- reconstructed OH-terminated amorphous SiO2 after addition of HCl at 1.4 per nm², recoil ejection of SiCl(OH) from the surface, SiCl(OH) launched as a whole along the outward normal, its Si having 2 bonds to surface O and lying 2.65 Å below the outermost atom, 1.45 nm² surface cell, T = 0 K: DFT-r2SCAN (remark: a learned potential made the glass) mean partial charge from Bader analysis on the oxygen attached to it before momentum transfer -1.62 e
- rearranged form of amorphous HfO2 with F, then modified (O replaced by 2 F: 1.7 per nm²), recoil ejection of HfF from the surface, outward-normal kick to the whole HfF group, 5 Hf-O and 2 Hf-F bonds to the surface, Hf 3.35 Å below the highest atom, 1.19 nm² cell, 0 K: DFT-r2SCAN (remark: a learned potential made the glass) mean partial charge from Bader analysis on the oxygen attached to it before momentum transfer -1.28 e
- reconstructed OH-terminated amorphous Al2O3 after addition of HF at 7.2 per nm², recoil ejection of AlF2 from the surface, outward-normal kick to the whole AlF2 group, 1 Al-O and 2 Al-F bonds to the surface, Al 1.99 Å below the highest atom, 1.11 nm² cell, 0 K: DFT-r2SCAN (remark: a learned potential made the glass) mean partial charge from Bader analysis on the oxygen attached to it before momentum transfer -1.64 e